{"compound": "clean Si(001)-2×1", "system": "band of the As-H stretch of AsH2 bonded to Si (the lower in wavenumber of 2 such; one mode per cell) at the reacting site after the step AsH3(g) → AsH2* + H* (at the two atoms of one dimer (bare Si and bare Ge)), 2.4 nm² cell", "method": "DFT (PBEsol)", "remark": "the product may have lower forms", "ω_harm [cm-1]": 2017}
{"compound": "the reaction O2* → 2 O* on Ru(0001) precovered with 1.3 dmbd per nm²", "system": "1.59 nm² cell, dmbd: 2,3-dimethylbutadiene", "method": "r2SCAN+rVV10//rev-vdW-DF2", "remark": "the same calculation in rev-vdW-DF2 missed its lab check on clean surfaces' barriers; any barrier to entering the layer is left out", "transition-state level on the energy profile, with the gas-phase reactant as zero [eV]": -2.19}
{"compound": "a vacancy of W in amorphous W2C", "system": "mean over sites", "method": "r2SCAN meta-GGA", "remark": "not checked against measurements; a learned potential made the glass; sites were chosen for an easy hop of the host's atom", "energy of formation with respect to bulk W [eV]": 1.10}
{"compound": "fcc Ir(100) with one surface Ir vacancy per cell", "system": "slab cell with in-plane area A = 118 Å^2", "method": "PBEsol + Boltzmann transport", "remark": "the same calculation in r2SCAN missed its lab check", "drift-momentum loss fraction 1 − p on electron scattering (specular = 0)": 0.521, "Δρ·d per surface, thick-film limit [μΩ cm nm]": 3.82, "diffuse-scattering cross-section of a single defect [Å²]": 30.5, "Δ(ρt) relative to the clean surface, per defect per nm² [μΩ cm nm]": 2.24}
{"compound": "amorphous InGaZnO4 generated with a cooling rate of 270 K/ps", "system": "Ga atom (bonded to 4 O; 3.24 Å from the defect) at interstitial H (charge -1; as H on metal; nearest metals Ga at 1.6 Å, Ga at 2.3 Å, In at 2.5 Å, Ga at 3.0 Å and Ga at 3.2 Å)", "method": "r2SCAN meta-GGA", "remark": "not checked against measurements; a learned potential made the glass; usually not the lowest form at this charge; without the cell's charged background, about 0.2 eV higher per unit of positive charge; with the core hole its sign may differ", "Ga 1s binding energy shift without final-state effects, relative to the Ga average in the defect-free film [eV]": -0.01, "initial-state Ga 1s core-level shift (CLS) from the same atom's binding energy in the pristine structure [eV]": -0.28}
{"compound": "S + Bi system (two neutral atoms in free space)", "system": "lowest electronic state found, classical scattering, repulsive part of the potential, vs. center-of-mass energy", "method": "scalar-relativistic MP2", "remark": "not checked against measurements; less sure, as one determinant describes the pair poorly", "momentum-transport cross section for collisions at 3000 eV [Å²]": 0.762}
{"compound": "the reaction CH2OH* → CHOH* + H* on Rh(211)", "method": "optB88-vdW//rev-vdW-DF2", "remark": "the same calculation in rev-vdW-DF2 missed its lab check", "activation energy (Ea) relative to the adsorbed reactant state [eV]": 0.32}
{"compound": "amorphous SiO2 surface with an OH density of 4.1 nm⁻²", "system": "reaction [C6H4N3]* + Ru(EtCp)2 → EtCp* + [C6H4N3]Ru(EtCp) (Ru(EtCp)2 = bis(ethylcyclopentadienyl)ruthenium) at a full inhibitor layer of benzotriazole (bound by benzotriazole + OH* → C6H4N3* + H2O; 2.1 per nm²), 1.45 nm² supercell, gas pressure 10 Pa", "method": "transition-state theory on ωB97M-V//r2SCAN+rVV10", "remark": "not checked against measurements; a higher saddle may lie on the way; from a constrained structure, not a true saddle; one patch of a glass that a learned potential made; the slab has a lower form; with estimated vibrations", "log10 k_fwd (k_fwd in s⁻¹, adsorbed reactant) at 250 °C": -34.3}
{"compound": "the reaction Ti(N(CH3)2)(Cp)* → Ti(N(CH3)2)* + (Cp)* on Si-terminated C54-TiSi2(111)", "method": "harmonic transition-state theory on RPBE//rev-vdW-DF2", "remark": "no saddle, and the path may rise further", "lg(k_fwd/s⁻¹) at 200 °C": -5.1, "lg(k_fwd/s⁻¹) at 300 °C": -1.9, "lg(k_fwd/s⁻¹) at 400 °C": 0.4}
{"compound": "polar orthorhombic hafnium oxide", "space_group": "Pca21", "system": "Ti(Hf) defect, net spin moment: 2 μB for charge +2, 1 μB for charge +1", "method": "HISS", "remark": "the same atoms are lower as another defect; such barriers missed their lab check, and real ones can be far lower", "classical hole capture barrier at charge +1 from the configuration coordinate diagram [eV]": 0.05, "Eb (Marcus), hole capture, q = +1 [eV]": 0.05}
{"compound": "tetragonal (P42/nmc) ZrO2 with Y on 6.25% of the cation sites and compensating vacancies on 1.56% of the O sites", "system": "clamped to the polar phase's (111) plane at +3% biaxial strain, in its own lowest orientation, one quasi-random Zr30Y2O63 cell", "method": "DFT-LDA", "remark": "not checked against measurements; the tetragonal cell is distorted, and is tetragonal only on average", "mean high-frequency relative permittivity": 5.37}
{"compound": "wurtzite GaN with Lu on 41.7% of the cation sites", "system": "stress-free, one quasi-random Ga28Lu20N48 cell", "method": "DFT (PBEsol)", "remark": "not checked against measurements", "c-axis longitudinal acoustic velocity with piezoelectric stiffening [km s⁻¹]": 5.19}
{"compound": "V_O defect in amorphous Ga-Zn oxide, Ga/Zn = 2/1", "system": "168-atom cell, configuration 1", "method": "HSE06 hybrid DFT", "remark": "a learned potential made the glass; not checked against measurements", "long-range migration barrier from the lowest-energy site, charge state +2 [eV]": 2.06}
{"compound": "zinc-blende silicon carbide", "system": "silicon vacancies, N_defect = 1e20 cm^-3, charge state +2, free-carrier scattering omitted", "method": "PBEsol (partly with r2SCAN force constants) + T-matrix and Boltzmann transport", "remark": "the same calculation in r2SCAN missed its lab check on dopants that give free carriers; the defect's scattering is probably a little low; may not be converged in the phonon mesh; the change in the bonds probably reaches beyond the atoms calculated; rough, as its electronic state depends on the k-points; a lower structure may have been missed; this charge state may not be the stable one; sensitive to a small gap between the defect's levels", "decrease in the lattice contribution to the thermal conductivity at 300 K [%]": 65, "additional thermal resistivity at 300 K [m K/kW]": 3.9}
{"compound": "isolated Ru atom on substrate-free 1T-PtS2 single layer with a cross-layer S vacancy pair on nearest-neighbour top and bottom sites", "method": "RPBE on r2SCAN+rVV10 geometries", "remark": "not checked against measurements; the empty opening is metastable; a trap on the path costs more to leave; assumes that the spin changes freely; leaving the opening costs more", "through-plane migration barrier across the sheet from the landing site [eV]": 0.72}
{"compound": "clean TiN(100) surface", "system": "reaction W(CO)6 → W(CO)5* + CO* at a full inhibitor layer of butanethiol (bound by BuSH → C4H9S* + ½ H2; 5.6 per nm²), less one molecule per cell,, slab cell with a surface area of 1.78 nm²", "method": "optB88-vdW//r2SCAN+rVV10", "remark": "not checked against measurements; other bonds change too; the reference layer relaxed to a lower form", "ΔEr for forming the adsorbed products from the non-interacting reactants [eV]": 1.00}
{"compound": "gas-phase dissociative electron attachment e⁻ + GeEtCl2 → GeCl2⁻ + C2H5", "method": "ωB97M-V//ωB97X-D3(BJ)", "remark": "not checked against measurements", "thermodynamic threshold energy at 0 K [eV]": -0.31}
{"compound": "non-crystalline In-Ga oxide of metal composition In:Ga = 2:1", "system": "Ga atom (bonded to 5 O; 3.74 Å from the defect) at an O vacancy holding two H (charge +2; as one H on metal and a hydroxyl; the missing O was bonded to 3 In and 1 Ga; nearest metals In at 2.1 Å, Ga at 2.1 Å, In at 2.4 Å, In at 2.6 Å and In at 3.3 Å)", "method": "HSE06 on r2SCAN geometries", "remark": "such values missed their lab check; a learned potential made the glass", "C_Q(⁷¹Ga) [MHz]": -14.6}
{"compound": "Li2 Pt1 Sb1", "space_group": "F-43m", "system": "at the r2SCAN equilibrium geometry", "method": "r2SCAN + Boltzmann transport with a constant relaxation time", "remark": "this method missed its lab check on Hall coefficients for a constant mean free path", "low-field Hall coefficient R0 at T = 295 K [×10⁻¹⁰ m³/C]": 2.27}
{"compound": "Co(0001) (clean surface)", "system": "reaction Ru(C6H6)(chd) → C12H13Ru* + H* (by C-H scission; Ru(C6H6)(chd) = (benzene)(1,3-cyclohexadiene)ruthenium), 0.84 nm² supercell, gas pressure 10 Pa", "method": "transition-state theory on optB88-vdW//r2SCAN+rVV10", "remark": "r2SCAN+rVV10 missed its lab check on sticking probabilities; a higher saddle may lie on the way; crowded by its periodic images; the adsorbed molecule has a nearly broken bond", "kB T² d ln k/dT for the reaction from the adsorbed state at 250 °C [eV]": 1.05, "log10 k_fwd (k_fwd in s⁻¹, adsorbed reactant) at 250 °C": 2.8}
{"compound": "otherwise bare Si0.5Ge0.5(001)-2×1 surface, biaxially strained by −2.0% to match the in-plane lattice of Si", "system": "reaction PH* → P* + H* (decomposition of an adsorbed fragment; the group's H moves to a surface Si atom that is two bonds from its site) bridging the two atoms of one dimer (Si and Si), lateral cell area of 2.36 nm²", "method": "r2SCAN+rVV10", "remark": "not checked against measurements; one random arrangement of the alloy; the path was followed in a higher electronic state", "ΔE_rxn [eV]": -0.09}
{"compound": "W + Hg system (two neutral atoms in free space)", "system": "zero of energy at infinitely separated atoms, lowest electronic state obtained", "method": "scalar-relativistic r2SCAN", "remark": "not checked against measurements", "two-body interaction energy at 0.45 Å separation [eV]": 7790.0, "two-body interaction energy at 0.5 Å separation [eV]": 5446.3, "two-body interaction energy at 0.6 Å separation [eV]": 2785.0, "two-body interaction energy at 0.7 Å separation [eV]": 1541.4, "two-body interaction energy at 0.8 Å separation [eV]": 891.4, "two-body interaction energy at 0.9 Å separation [eV]": 532.9}
{"compound": "amorphous In-Zn oxide (In:Zn = 1:5)", "system": "O atom (bonded to 1 In and 4 Zn; 2.63 Å from the defect) at interstitial H (charge -1; as H on metal; nearest metals Zn at 1.6 Å, Zn at 1.7 Å, Zn at 2.7 Å, Zn at 2.8 Å and In at 2.8 Å)", "method": "LAK on r2SCAN geometries", "remark": "such values missed their lab check; a learned potential made the glass; usually not the lowest form at this charge", "NQCC C_Q for ¹⁷O [MHz]": -1.78}
{"compound": "Cu(111) (clean surface)", "system": "reaction Hf(NMe2)4 → C8H23HfN4* + H* (by C-H scission; Hf(NMe2)4 = tetrakis(dimethylamido)hafnium) at a full inhibitor layer of 1,3-dimethylimidazol-2-ylidene (bound by IMe → C5H7N2* + ½ H2; 3.4 per nm²), less one molecule per cell,, slab cell with a surface area of 1.48 nm²", "method": "optB88-vdW//r2SCAN+rVV10", "remark": "not checked against measurements; from a constrained structure, not a true saddle; its electronic state is in doubt; the inhibitors move aside, over an unknown barrier", "transition-state energy relative to the separated reactants [eV]": 0.49, "Ea from the adsorbed state [eV]": 1.70}
{"compound": "diamond-cubic germanium", "space_group": "Fd-3m", "system": "V(Ge)–Sb(Ge) center, net spin moment: 2 μB for charge -1, 1 μB for charge -2", "method": "HISS", "remark": "the spin is unsure; such values missed their lab check", "emission bandwidth at 0 K for electron capture by a center of charge -1 [eV]": 0.08, "emission bandwidth at 0 K for hole capture by a center of charge -2 [eV]": 0.09}
{"compound": "single interstitial Sb atom in a-Si2N2O", "system": "charge +2, Fermi level at the gap centre, ⟨lowest-energy site⟩ averaged over the simulation cells", "method": "PBEsol on r2SCAN geometries", "remark": "not checked against measurements; a learned potential made the glass; the guest binds to a flaw of the glass in some cells; this method may prefer other sites", "insertion energy relative to bulk Sb [eV]": 3.71, "solution energy relative to a free antimony atom [eV]": 0.61}
{"compound": "amorphous Si3N4 film surface with NH2 and NH site densities of 4.3 and 4.3 nm⁻², respectively", "system": "MoCl5 adsorbed on a full inhibitor layer of trichloro(propyl)silane (bound by Si(nPr)Cl3 + H* → SiC3H7Cl2* + HCl; 2.6 per nm²), slab cell with a surface area of 1.16 nm²", "method": "transition-state theory on optB88-vdW//r2SCAN+rVV10", "remark": "not checked against measurements; one patch of a glass that a learned potential made; the slab has a lower form; with estimated vibrations", "Arrhenius activation energy for molecular desorption (400 °C) [eV]": 0.81, "log10 of the rate coefficient for molecular desorption in s⁻¹ at 250 °C": 8.7, "log10 of the rate coefficient for molecular desorption in s⁻¹ at 400 °C": 10.5, "log10 of the rate coefficient for molecular desorption in s⁻¹ at 550 °C": 11.6}
{"compound": "substrate-free ZrO2 film 5 cation layers thick, cut parallel to the (111) plane of the monoclinic P21/c crystal", "system": "1 O_ads (peroxide)/49 Å² on each face", "method": "r2SCAN+rVV10", "remark": "not checked against measurements", "mean cation Bader charge QB in cation layer 1 from the surface, averaged over the upper and lower faces [e]": 2.64, "mean cation Bader charge QB in cation layer 2 from the surface, averaged over the upper and lower faces [e]": 2.68, "mean cation Bader charge QB in cation layer 3 from the surface, averaged over the upper and lower faces [e]": 2.67}
{"compound": "wz-AlN with a cation-site In concentration of 16.7%", "system": "film orientation (0001), biaxial strain -2%, one Al40In8N48 SQS, switching path: uniform, via layered hexagonal", "method": "HSE06 on r2SCAN+rVV10 geometries", "calculated band gap Eg (at the transition state) [eV]": 3.85}
{"compound": "saddle-point configuration for an inward S hop at the (Ni,Si)-terminated NiSi(111) surface", "system": "axes b < a < c, 1.3 S atoms/nm², between its most stable site on the surface and that up to 2.15 Å deep", "method": "rev-vdW-DF2", "remark": "the saddle leads to a state with a displaced host atom", "maximal displacement magnitude among host atoms [angstrom]": 1.12, "deformation energy E_def of the host lattice [eV]": 3.28}
{"compound": "tungsten", "space_group": "Im-3m", "system": "freestanding 3.01 nm (100) film, 19-layer slab", "method": "RPBE on rescaled r2SCAN geometries", "remark": "this method missed its lab check on elements' work functions", "WF [eV]": 3.94}
{"compound": "gas-phase dissociative electron attachment e⁻ + HfCl4(NMe3) → HfCl3(NMe3) + Cl⁻", "method": "B2GP-PLYP-D3(BJ)//ωB97X-D3(BJ)", "remark": "not checked against measurements", "thermodynamic threshold energy at 0 K [eV]": 1.68}